{"formula": "NiSi2", "sg": "Fm-3m", "case": "Mo migration by the vacancy mechanism, on Ni's site, paired with a vacancy of Ni", "xc": "r²SCAN", "remark": "not checked against measurements; an upper bound; activation energies built on it missed their lab check", "3D migration barrier [eV]": 3.50, "highest transition-state energy among the impurity hops, referenced to the ground-state impurity–vacancy complex [eV]": 3.18}